{"formula": "NiAgCu3", "sg": "Imm2", "case": "+1.5% biaxial strain in the (001) plane", "xc": "DFT (r2SCAN)", "lowest zone-center optical phonon frequency (negative if imaginary) [cm^-1]": 102.4}
{"formula": "intermetallic W2TaAl", "sg": "P4_2/mmc", "xc": "DFT (PBEsol)", "c44 [GPa]": 106.8, "isotropic Poisson ratio (VRH)": 0.268, "longitudinal acoustic velocity (polycrystalline average) [km/s]": 5.254, "polycrystalline shear wave velocity [km/s]": 2.957, "Debye temperature (elastic) [K]": 390.8}
{"formula": "strontium potassium thallium oxide Sr2K3TlO4", "sg": "Cm", "xc": "HSE12", "remark": "doubtful: it includes the strain energy of another functional's geometry", "SrTl2O2–SrK2O2 mixing energy (R-3m endmembers as reference) [meV atom⁻¹]": -97.41}
{"formula": "Rb2KAlF6", "sg": "P-3m1", "xc": "hybrid DFT (HSE06)", "remark": "without LO-TO splitting", "top zone-centre optical mode [cm^-1]": 584}
{"formula": "Ta4CN3", "sg": "P2/m", "xc": "HSE12", "atomic volume [Å3/atom]": 10.6}
{"formula": "Ge4SSe4Sn", "sg": "R3m", "xc": "SOGGA11", "atomic volume [Å3/atom]": 21.2}
{"formula": "Ag2NiAl3", "sg": "P4/mmm", "xc": "HSE12s", "density of states N(E) averaged over approximately EF ± 0.2 eV [states/eV per atom]": 0.246, "Hill-averaged shear modulus GH [GPa]": 40.18, "Hill Young's modulus EH [GPa]": 106.7, "c11 [GPa]": 182.9, "c12 [GPa]": 71.19, "c13 [GPa]": 82.35}
{"formula": "PtPdAgGa", "sg": "Cmm2", "xc": "DFT (r2SCAN)", "density of states N(E) averaged over approximately EF ± 0.4 eV [states/eV per atom]": 0.268}
{"formula": "BCK", "sg": "P6_3/mmc", "xc": "DFT (r2SCAN)", "unit cell dimension a [angstrom]": 2.854, "c lattice constant [angstrom]": 9.798, "density ρ [g cm⁻³]": 2.976, "mean nearest-neighbour distance [angstrom]": 2.050, "average distance from B to its 3 nearest neighbors [angstrom]": 1.648}
{"formula": "BiGaO2S", "sg": "P4mm", "xc": "DFT (r2SCAN)", "enthalpy of formation [eV atom⁻¹]": -1.35}
{"formula": "GeI2Sr4Te", "sg": "P2/m", "xc": "DFT (PBEsol)", "remark": "doubtful: the gap is so narrow that the bands may be crossed or inverted", "calculated lowest direct bandgap [eV]": 0.015}
{"formula": "rubidium cesium arsenide RbCs2As", "sg": "Fm-3m", "xc": "hybrid DFT (HSE06)", "atomic volume [Å3/atom]": 42.9}
{"formula": "spinel Ge2N4Si", "case": "+1% isotropic strain within the (111) plane", "xc": "hybrid DFT (HSE06)", "calculated energy band gap [eV]": 2.90}
{"formula": "strontium pyroantimonate weberite", "case": "-0.8% isotropic strain within the (001) plane", "xc": "HLE17", "calculated energy band gap [eV]": 2.00, "expt.": "unstrained Sr2Sb2O7 (Imma): band gap = 3.86 eV"}
{"formula": "MgPtNiAl", "sg": "F-43m", "xc": "hybrid DFT (HSE06)", "density of states N(E) averaged over approximately EF ± 0.2 eV [states/eV per atom]": 0.367, "mean carrier speed at the Fermi energy [10⁵ m/s]": 8.662, "c11 [GPa]": 138.3, "c12 [GPa]": 152.7, "c44 [GPa]": 85.01}
{"formula": "barium strontium tantalum oxide Ba3SrTa2O9", "sg": "P-3m1", "xc": "OFR2", "calculated energy band gap [eV]": 3.53}
{"formula": "Al5As4Bi2In", "sg": "P3m1", "xc": "DFT (r2SCAN)", "enthalpy of formation [eV atom⁻¹]": -0.31}
{"formula": "Sc4HfTiIr6", "sg": "C2/m", "xc": "r2SCAN-L", "density of states N(E) averaged over approximately EF ± 0.4 eV [states/eV per atom]": 0.499}
{"formula": "zirconium titanium selenide ZrTi2Se6", "sg": "R-3", "case": "+4.5% isotropic strain within the (0001) plane", "xc": "r2SCAN+D3(BJ)", "remark": "without LO-TO splitting", "top zone-centre optical mode [cm^-1]": 252}
{"formula": "gallium indium arsenide GaIn4As5", "sg": "Cm", "xc": "hybrid DFT (HSE06)", "calculated energy band gap [eV]": 0.50, "expt.": "Ga0.2In0.8As (alloy, F-43m): band gap = 0.51 eV (film, 300 K, direct, epitaxial single crystal on (100) GaAs, n = 1e17 to 1e18 cm-3, electroreflectance)"}
{"formula": "lithium sodium silver iodide LiNaAg2I4", "sg": "I-42m", "xc": "MS-B86bl", "average electron effective mass [m_0]": 0.30}
{"formula": "LaAl3 (lanthanum trialuminide)", "sg": "Pmmn", "xc": "SOGGA", "density of states N(E) averaged over approximately EF ± 0.2 eV [states/eV per atom]": 0.363}
{"formula": "intermetallic TiCuAg", "sg": "I4mm", "xc": "LAK", "magnetic moment [μB/atom]": 0.21}
{"formula": "S4Te3Y4", "sg": "C2/m", "xc": "DFT (LDA)", "remark": "doubtful", "harmonic average of the effective mass of holes over crystal directions [m_0]": 0.537}
{"formula": "intermetallic PtAu5", "sg": "Cmmm", "xc": "DFT (PBEsol)", "remark": "without LO-TO splitting", "top zone-centre optical mode [cm^-1]": 159}
{"formula": "calcium aluminum oxide Ca3AlO", "sg": "Pm-3m", "xc": "DFT (PBEsol)", "remark": "without LO-TO splitting", "top zone-centre optical mode [cm^-1]": 283}
{"formula": "LiSrSb", "sg": "P-6m2", "xc": "DFT (PBEsol)", "lowest zone-center optical phonon frequency (negative if imaginary) [cm^-1]": 87.24}
{"formula": "intermetallic SnAg4In3", "sg": "P-6m2", "xc": "rVV10", "remark": "doubtful", "density of states N(E) averaged over approximately EF ± 0.2 eV [states/eV per atom]": 0.435}
{"formula": "lead titanium fluoride Pb2TiF8", "sg": "C2/m", "xc": "DFT (LDA)", "remark": "without LO-TO splitting", "top zone-centre optical mode [cm^-1]": 632}
{"formula": "intermetallic ScMnNi4", "sg": "F-43m", "xc": "hybrid DFT (HSE06)", "density of states N(E) averaged over approximately EF ± 0.2 eV [states/eV per atom]": 0.382, "near-EF spin polarization [%]": -44.49, "largest atomic spin magnetic moment [Bohr magnetons]": 4.351}
{"formula": "F3Li3MoO3", "sg": "R3", "xc": "MACE-MPA-0 (machine-learned potential)", "atomic volume [Å3/atom]": 11.0}
{"formula": "tantalum tungsten molybdenum carbide Ta2WMoC4", "sg": "Amm2", "xc": "r2SCAN+SOC", "atomic volume [Å3/atom]": 10.9}